Calculated properties

The (101) surface of Zr4RuRh in P4/mmm (12.5 Å film) was studied in DFT (PBEsol), where its surface energy equals 2.12 J/m².
Tin on the zinc site in Mg₄Au₂Zn in R-3m (1/7 substitution) was studied in DFT (PBEsol) (remark: doubtful), where its substitution energy equals 0.37 eV.
BeCd4SeS4 in P1 was studied in DFT (PBEsol), where its longitudinal speed of sound in a polycrystal equals 4.415 km/s, its transverse speed of sound in a polycrystal equals 2.145 km/s and its elastic Debye temperature equals 253.2 K.
Within DFT (PBEsol), a neutral missing lanthanum atom in LaAuAs in P3m1 (27-atom supercell, elemental reference states) is found to have a formation energy of 3.21 eV.
Within r2SCAN meta-GGA, the (010) facet of Cu₂SnS₃ in Fdd2 (11.4 Å thick) is found to have a mean distance to the nearest neighbour of 2.291 Å, a distance between the film's outermost nuclei of 9.918 Å and a shortest distance between two atoms of 2.207 Å.
Within PBEsol+DMFT, the (100) facet of Sr₂CuCrO₃S in P4/nmm (3.9 Å thick) is found to have a largest lasting moment of a d shell in the paramagnet of 2.886 μB and a largest instantaneous moment of a d shell of 3.028 μB.
Ba₄OBr₆ in P6₃mc was studied in vdW-DF3-opt2, where its computed widest gap near the Fermi level equals 4.223 eV and its computed gap between filled and empty levels equals 4.223 eV.
Within optPBE-vdW, Sc₄Rh₂NiGa in R-3m is found to have a density of states within about 0.4 eV of the Fermi level of 0.623 states/eV per atom.
TaWS2Se2 in Pm was studied in r2SCAN+D3(BJ), where its density of states within about 0.4 eV of the Fermi level equals 0.351 states/eV per atom.
W₃Cr in Fm-3m was studied in PBEsol+DMFT, where its largest lasting moment of a d shell in the paramagnet equals 0.170 μB, its largest instantaneous moment of a d shell equals 1.899 μB and its mass enhancement of the quasiparticles equals 1.117.
The (010) facet of MgZn₂Se₂Te in Cm (4.2 Å thick) was studied in DFT (PBEsol), where its ionization energy equals 5.81 eV.
Within r2SCAN meta-GGA, the (100) facet of Ba₃Pt₇Ga₂ in C2/m (13.8 Å thick) is found to have a surface energy of 1.03 J/m².
Within r2SCAN meta-GGA, UCo₂Ge₂ in I4/mmm is found to have a density of states within about 0.4 eV of the Fermi level of 1.155 states/eV per atom, a spin polarisation near the Fermi level of 40.56 % and a largest spin moment on one atom of 2.248 μB.
Tin on the palladium site in PdBiSe in P2₁3 (1/8 substitution) was studied in r2SCAN meta-GGA, where its density of states within about 0.4 eV of the Fermi level equals 0.326 states/eV per atom.
Silicon on the aluminum site in H₆AlO₄I in C2/c (1/4 substitution) was studied in DFT (PBEsol), where its substitution energy equals 4.11 eV.
SrLaAu₃ in Cmcm was studied in PET-MAD-S 1.6 (machine-learned potential) (remark: without LO-TO splitting), where its highest zone-center phonon equals 136 cm⁻¹.